Calculated properties

With r2SCAN+U, we obtain for Ba₂FeMoO₆ (barium iron molybdate) (#71) (remark: elastically unstable) a single-crystal elastic constant C44 of 83.4 GPa, a single-crystal elastic constant C55 of 64.1 GPa and a single-crystal elastic constant C66 of -24.1 GPa.